DFT results

compound & case & method & remark & result \\
\hline
the aqueous cleavage of the Si-O bond of Si(OH)3-OSO2OH (a cluster model of SiO2 in sulfuric acid) by water (helped by H3PO4) & 3 further explicit waters, etchant at 1 mol/L, associative path & r2SCAN-D4/SMD//B3LYP-D4 & this method missed its lab check & maximum Gibbs energy rise from the reactants or any minimum to a later transition state at 25 °C 42.3 kJ/mol; log10 of the per-bond transition state theory rate in s⁻¹ at 25 °C in 1 M etchant 5.4 \\
bond-breaking attack by aqueous OH⁻, with N(CH3)4⁺ present, on the Si–C bond of the low-k SiOCH model cluster SiF3–CH3 & 3 further explicit waters, etchant at 1 mol/L, its parts already together, associative path & ωB97M-V/SMD//B3LYP-D4 & this method missed its lab check & maximum Gibbs energy rise from the reactants or any minimum to a later transition state at 25 °C 145.8 kJ/mol; lg(k/s⁻¹) per bond from Eyring theory at 25 °C and c(preassociated etchant) = 1 mol/L -12.8 \\
Si–N bond rupture upon HF attack on the silicon nitride model compound Si(OH)2F-NHSiH3 in aqueous media & 3 further explicit waters, etchant at 1 mol/L, associative path & ωB97M-V/SMD//B3LYP-D4 & this method missed its lab check; ωB97M-V's Si-N barriers are far below those from measured etch rates & maximum Gibbs energy rise from the reactants or any minimum to a later transition state at 25 °C 40.9 kJ/mol; log10 of the per-bond transition state theory rate in s⁻¹ at 25 °C in 1 M etchant 5.6; Eyring log(k2/M⁻¹ s⁻¹) per bond at 25 °C and infinite dilution 5.6 \\
cleavage of the Si–O bond by aqueous F⁻ in the SiF3-OSi(OH)F2 cluster model of SiO2 & 3 further explicit waters, etchant at 1 mol/L, an alternative to the lowest path found, associative path & LC-ωPBE-D3(BJ)/SMD//B3LYP-D4 & this method missed its lab check; rough, as a constrained structure stands in for a saddle; the vibrations don't confirm a saddle & maximum Gibbs energy rise from the reactants or any minimum to a later transition state at 25 °C 44.6 kJ/mol \\
H3O⁺-mediated Si–O bond hydrolysis in SiF3–OSiF3 (SiO2 cluster model) in aqueous solution & 3 further explicit waters, etchant at 1 mol/L, associative path & r2SCAN-D4/SMD//B3LYP-D4 & this method missed its lab check; probably too high, as the hydronium must stay beside the bond & maximum Gibbs energy rise from the reactants or any minimum to a later transition state at 25 °C 58.0 kJ/mol; log10 of the per-bond transition state theory rate in s⁻¹ at 25 °C in 1 M etchant 2.6 \\
the aqueous cleavage of the In-As bond of InCl2(H2O)-AsH2 (a cluster model of InAs) by acid hydrolysis with H3O⁺ & 3 further explicit waters, etchant at 1 mol/L, hydrolysis & ωB97M-V/SMD//B3LYP-D4 & this method missed its lab check; the metal has fewer neighbors than in many solids, so may react far more easily than its film; the metal may hold too few waters; ωB97M-V's barriers on metals are below measured ones & maximum Gibbs energy rise from the reactants or any minimum to a later transition state at 25 °C 77.5 kJ/mol; log10 of the per-bond transition state theory rate in s⁻¹ at 25 °C in 1 M etchant -0.8 \\
HF-mediated Si–O bond scission in aqueous Si(OH)3-OTi(OH)3 (a molecular model of titanium silicate) & 3 further explicit waters, etchant at 1 mol/L, associative path & LC-ωPBE-D3(BJ)/SMD//B3LYP-D4 & this method missed its lab check; the metal has fewer neighbors than in many solids, so may react far more easily than its film; the metal may hold too few waters; forms with a further bridge, which can be much lower, were left out & maximum Gibbs energy rise from the reactants or any minimum to a later transition state at 25 °C 50.4 kJ/mol; log10 of the per-bond transition state theory rate in s⁻¹ at 25 °C in 1 M etchant 4.0 \\
the aqueous oxidation of the Si-H bond of SiH(SiH3)2-H (a cluster model of silicon) by H2O2 with F⁻ & 3 further explicit waters, etchant at 1 mol/L, its parts already together, an alternative to the lowest path found, multistep oxidation & ωB97M-V/C-PCM//B3LYP-D4 & this method missed its lab check & maximum Gibbs energy rise from the reactants or any minimum to a later transition state at 25 °C 127.7 kJ/mol \\
aqueous cleavage of the Si-O bond of Si(C3H7)(OH)2-OSiH3 (a cluster model of a low-k film or a silane's monolayer) by water (helped by H3PO4) & 3 further explicit waters, etchant at 1 mol/L, associative path & LC-ωPBE-D3(BJ)/SMD//B3LYP-D4 & this method missed its lab check & maximum Gibbs energy rise from the reactants or any minimum to a later transition state at 25 °C 90.0 kJ/mol; log10 of the per-bond transition state theory rate in s⁻¹ at 25 °C in 1 M etchant -3.0 \\
Si-O bond breaking by HF(aq) in SiO2 modeled as a Si(OSiH3)F2-OSiH3 cluster & no further explicit waters, etchant at 1 mol/L, associative path & ωB97M-V/C-PCM//B3LYP-D4 & this method missed its lab check & maximum Gibbs energy rise from the reactants or any minimum to a later transition state at 25 °C 111.6 kJ/mol; log10 of the per-bond transition state theory rate in s⁻¹ at 25 °C in 1 M etchant -6.8 \\
H3O⁺-mediated Ta–O bond hydrolysis in TaO(OH)2–OTaO(OH)2 (Ta2O5 cluster model) in aqueous solution & 6 further explicit waters, etchant at 1 mol/L, hydrolysis & LC-ωPBE-D3(BJ)/SMD//B3LYP-D4 & this method missed its lab check; the metal has fewer neighbors than in many solids, so may react far more easily than its film; the metal may hold too few waters; ωB97M-V's barriers on metals are below measured ones; forms with a further bridge, which can be much lower, were left out & maximum Gibbs energy rise from the reactants or any minimum to a later transition state at 25 °C 103.9 kJ/mol; log10 of the per-bond transition state theory rate in s⁻¹ at 25 °C in 1 M etchant -5.4 \\
wet-etch step in which OH⁻(aq) breaks the Ge-Ge bond of GeH(GeH3)(SiH3)-GeH3 (cluster model of SiGe) & 3 further explicit waters, etchant at 1 mol/L, direct path with no adduct & LC-ωPBE-D3(BJ)/SMD//B3LYP-D4 & this method missed its lab check; ωB97M-V's barriers for Ge and SiGe are far above those from measured etch rates & maximum Gibbs energy rise from the reactants or any minimum to a later transition state at 25 °C 125.1 kJ/mol; log10 of the per-bond transition state theory rate in s⁻¹ at 25 °C in 1 M etchant -9.1 \\
aqueous Si–Si hydrolysis of the silicon model cluster SiF3–Si(SiH3)3 & 3 further explicit waters, in pure water, associative path & ωB97M-V/SMD//B3LYP-D4 & this method missed its lab check & maximum Gibbs energy rise from the reactants or any minimum to a later transition state at 25 °C 69.1 kJ/mol; per-bond log10 TST rate (rate in s⁻¹) in water alone at T = 25 °C 0.7 \\
In-As bond breaking by HCl(aq) in InAs modeled as an InCl2(H2O)-AsH2 cluster & 3 further explicit waters, etchant at 1 mol/L, its parts already together, a path on which the metal first binds the new group & r2SCAN-D4/SMD//B3LYP-D4 & this method missed its lab check; the metal has fewer neighbors than in many solids, so may react far more easily than its film; the metal may hold too few waters; ωB97M-V's barriers on metals are below measured ones & maximum Gibbs energy rise from the reactants or any minimum to a later transition state at 25 °C 45.9 kJ/mol; lg(k/s⁻¹) per bond from Eyring theory at 25 °C and c(preassociated etchant) = 1 mol/L 4.8 \\
aqueous cleavage of the Sn-O bond of Sn(OH)3-OIn(OH)2(H2O) (a cluster model of an oxide of In, Ga, Zn or Sn, such as IGZO or ITO) by H3PO4 & 3 further explicit waters, etchant at 1 mol/L, a path on which the metal first binds the new group & ωB97M-V/C-PCM//B3LYP-D4 & this method missed its lab check; the metal has fewer neighbors than in many solids, so may react far more easily than its film; the metal may hold too few waters; ωB97M-V's barriers on metals are below measured ones; forms with a further bridge, which can be much lower, were left out & maximum Gibbs energy rise from the reactants or any minimum to a later transition state at 25 °C 67.1 kJ/mol; log10 of the per-bond transition state theory rate in s⁻¹ at 25 °C in 1 M etchant 1.0 \\
cleavage of the Si-N bond in Si(OH)3-NHSiF3 (a Si3N4 model cluster) by aqueous F⁻ & 3 further explicit waters, etchant at 1 mol/L, associative path & r2SCAN-D4/SMD//B3LYP-D4 & this method missed its lab check; ωB97M-V's Si-N barriers are far below those from measured etch rates & maximum Gibbs energy rise from the reactants or any minimum to a later transition state at 25 °C 67.8 kJ/mol; log10 of the per-bond transition state theory rate in s⁻¹ at 25 °C in 1 M etchant 0.9 \\
cleavage of the Si–O bond by aqueous F⁻ in the Si(OH)3-OSiH3 cluster model of SiO2 & 2 further explicit waters, etchant at 1 mol/L, associative path & DLPNO-CCSD(T)/CBS//B3LYP-D4 plus ωB97M-V/SMD solvation & this method missed its lab check & maximum Gibbs energy rise from the reactants or any minimum to a later transition state at 25 °C 42.9 kJ/mol; log10 of the per-bond transition state theory rate in s⁻¹ at 25 °C in 1 M etchant 5.3 \\
the aqueous cleavage of the Si-N bond of Si(OH)2F-NHSiH3 (a cluster model of silicon nitride) by acid hydrolysis with H3O⁺ & 3 further explicit waters, etchant at 1 mol/L, associative path & ωB97M-V/SMD//B3LYP-D4 & this method missed its lab check; ωB97M-V's Si-N barriers are far below those from measured etch rates & maximum Gibbs energy rise from the reactants or any minimum to a later transition state at 25 °C 46.8 kJ/mol; log10 of the per-bond transition state theory rate in s⁻¹ at 25 °C in 1 M etchant 4.6; Eyring log(k2/M⁻¹ s⁻¹) per bond at 25 °C and infinite dilution 4.6 \\
Si–Si bond cleavage in the SiGeSn cluster model Si(SiH3)(SnH3)(OH)-SiH3 by F⁻ in aqueous solution & 3 further explicit waters, etchant at 1 mol/L, associative path & ωB97M-V/SMD//B3LYP-D4 & this method missed its lab check & maximum Gibbs energy rise from the reactants or any minimum to a later transition state at 25 °C 68.1 kJ/mol; log10 of the per-bond transition state theory rate in s⁻¹ at 25 °C in 1 M etchant 0.9; Eyring log(k2/M⁻¹ s⁻¹) per bond at 25 °C and infinite dilution 0.9 \\
reaction in which peracetic acid oxidizes the Ge–Si bond of the SiGe model cluster GeH3–SiH3 in water & 3 further explicit waters, etchant at 1 mol/L, an alternative to the lowest path found, multistep oxidation & PBE0-D3(BJ)/SMD//B3LYP-D4 & this method missed its lab check; ωB97M-V's barriers for Ge and SiGe are far above those from measured etch rates & maximum Gibbs energy rise from the reactants or any minimum to a later transition state at 25 °C 105.2 kJ/mol \\
the aqueous cleavage of the As-O bond of As(OH)2-OAs(OH)2 (a cluster model of the native oxide of a III-V compound of As) by H3PO4 & 3 further explicit waters, etchant at 1 mol/L, direct path with no adduct & LC-ωPBE-D3(BJ)/SMD//B3LYP-D4 & this method missed its lab check & maximum Gibbs energy rise from the reactants or any minimum to a later transition state at 25 °C 65.3 kJ/mol; log10 of the per-bond transition state theory rate in s⁻¹ at 25 °C in 1 M etchant 1.3 \\
aqueous cleavage of the In-O bond of In(OH)2(H2O)-OSn(OH)3 (a cluster model of an oxide of In, Ga, Zn or Sn, such as IGZO or ITO) by F⁻ & 3 further explicit waters, etchant at 1 mol/L, a path on which the metal first binds the new group & LC-ωPBE-D3(BJ)/SMD//B3LYP-D4 & this method missed its lab check; the metal has fewer neighbors than in many solids, so may react far more easily than its film; the metal may hold too few waters; ωB97M-V's barriers on metals are below measured ones; forms with a further bridge, which can be much lower, were left out & maximum Gibbs energy rise from the reactants or any minimum to a later transition state at 25 °C 32.6 kJ/mol; log10 of the per-bond transition state theory rate in s⁻¹ at 25 °C in 1 M etchant 7.1 \\
aqueous H2O2 etch step on an oxidized Zr nitride surface (cluster ZrF3-NHZr(OH)3, Zr-N bond broken, O-O bond kept) & 3 further explicit waters, etchant at 1 mol/L, a path on which the metal first binds the new group & ωB97M-V/C-PCM//B3LYP-D4 & this method missed its lab check; the metal has fewer neighbors than in many solids, so may react far more easily than its film; the metal may hold too few waters; ωB97M-V's barriers on metals are below measured ones; forms with a further bridge, which can be much lower, were left out & maximum Gibbs energy rise from the reactants or any minimum to a later transition state at 25 °C 53.9 kJ/mol; log10 of the per-bond transition state theory rate in s⁻¹ at 25 °C in 1 M etchant 3.4 \\
neutral Si–N hydrolysis of Si(NH2)3-NHSi(OH)3 (Si3N4 cluster model) in water & 3 further explicit waters, in pure water, associative path & ωB97M-V/SMD//B3LYP-D4 & this method missed its lab check; probably overstates the barrier, as another protonated group would leave first; ωB97M-V's Si-N barriers are far below those from measured etch rates & Gibbs energy of activation at 25 °C taken as the largest increase from the reactants or any preceding minimum on or off the reaction path 65.6 kJ/mol; per-bond log10 TST rate (rate in s⁻¹) in water alone at T = 25 °C 1.3 \\
breaking of the Si-O bond in a cluster model of SiO2, Si(OSiH3)F2-OSiH3, on reaction with HF2⁻ in the aqueous phase & 3 further explicit waters, etchant at 1 mol/L, associative path & ωB97M-V/C-PCM//B3LYP-D4 & this method missed its lab check & maximum Gibbs energy rise from the reactants or any minimum to a later transition state at 25 °C 35.3 kJ/mol; log10 of the per-bond transition state theory rate in s⁻¹ at 25 °C in 1 M etchant 6.6 \\
Si–N bond rupture upon H3PO4 attack on the silicon nitride model compound Si(NH2)(OH)2-NH2 in aqueous media & 3 further explicit waters, etchant at 1 mol/L, associative path & ωB97M-V/SMD//B3LYP-D4 & this method missed its lab check; ωB97M-V's Si-N barriers are far below those from measured etch rates & maximum Gibbs energy rise from the reactants or any minimum to a later transition state at 25 °C 34.5 kJ/mol; log10 of the per-bond transition state theory rate in s⁻¹ at 25 °C in 1 M etchant 6.7 \\
hydrolytic Si–N scission mediated by aqueous H3PO4 in a Si(NHSiH3)2F-NHSiH3 cluster representing silicon nitride & 3 further explicit waters, etchant at 1 mol/L, associative path & LC-ωPBE-D3(BJ)/SMD//B3LYP-D4 & this method missed its lab check; ωB97M-V's Si-N barriers are far below those from measured etch rates & Gibbs energy of activation at 25 °C taken as the largest increase from the reactants or any preceding minimum on or off the reaction path 64.8 kJ/mol; log10 of the per-bond transition state theory rate in s⁻¹ at 25 °C in 1 M etchant 1.4 \\
Si-O bond hydrolysis (Ti silicate cluster: Si(OH)3-OTi(OH)3, acid: H3O⁺, solvent: water) & 3 further explicit waters, etchant at 1 mol/L, associative path & ωB97M-V/C-PCM//B3LYP-D4 & this method missed its lab check; the metal has fewer neighbors than in many solids, so may react far more easily than its film; the metal may hold too few waters; forms with a further bridge, which can be much lower, were left out & maximum Gibbs energy rise from the reactants or any minimum to a later transition state at 25 °C 73.2 kJ/mol; log10 of the per-bond transition state theory rate in s⁻¹ at 25 °C in 1 M etchant 0.0 \\
NH3-mediated Ge–Si bond hydrolysis in Ge(SiH3)(OH)2–SiH3 (SiGe cluster model) in water & 3 further explicit waters, etchant at 1 mol/L, an alternative to the lowest path found, direct path with no adduct & ωB97M-V/C-PCM//B3LYP-D4 & this method missed its lab check; ωB97M-V's barriers for Ge and SiGe are far above those from measured etch rates & maximum Gibbs energy rise from the reactants or any minimum to a later transition state at 25 °C 110.4 kJ/mol \\
aqueous cleavage of the Si-C bond of SiF-CH2 at a corner of the cage Si4(CH2)6, whose other corners bear H (a cluster model of SiC) by HF2⁻ & 3 further explicit waters, etchant at 1 mol/L, associative path & ωB97M-V/C-PCM//B3LYP-D4 & this method missed its lab check & maximum Gibbs energy rise from the reactants or any minimum to a later transition state at 25 °C 164.9 kJ/mol; log10 of the per-bond transition state theory rate in s⁻¹ at 25 °C in 1 M etchant -16.1 \\
Si(GeH3)(SiH3)(OH)-H + OH⁻ (aqueous Si-H cleavage, SiGe cluster model) & 3 further explicit waters, etchant at 1 mol/L, associative path & LC-ωPBE-D3(BJ)/SMD//B3LYP-D4 & this method missed its lab check & maximum Gibbs energy rise from the reactants or any minimum to a later transition state at 25 °C 54.8 kJ/mol; log10 of the per-bond transition state theory rate in s⁻¹ at 25 °C in 1 M etchant 3.2 \\
Y-O bond breaking by HF(aq) in Y2O3 modeled as an Y(OH)2(H2O)-OY(OH)2(H2O) cluster & 3 further explicit waters, etchant at 1 mol/L, an alternative to the lowest path found, a path on which the metal first binds the new group & PBE0-D3(BJ)/SMD//B3LYP-D4 & this method missed its lab check; the metal has fewer neighbors than in many solids, so may react far more easily than its film; the metal may hold too few waters; ωB97M-V's barriers on metals are below measured ones; forms with a further bridge, which can be much lower, were left out & maximum Gibbs energy rise from the reactants or any minimum to a later transition state at 25 °C 30.4 kJ/mol \\